* monoclinic hafnium dioxide in #14, C-S pair (C_O–S_O), charge -1, spin 1/2, on the O site with 4 Hf at a mean 2.20 Å and the O site with 3 Hf at a mean 2.08 Å, about C1 symmetry, nucleus: O with 4 Hf at 2.12 to 2.31 Å, 2.76 Å from the atom with the most spin: DD-PBE0 on HSE06 geometries (remark: this charge is never the stable one) isotropic ¹⁷O hyperfine constant A_iso -4.87 MHz, A_dip(¹⁷O) (A∥ = A_iso + 2A_dip) -1.96 MHz, ¹⁷O nuclear quadrupole coupling e²Qq/h -0.87 MHz, spin density integrated over the atom's Voronoi cell 0.011 electrons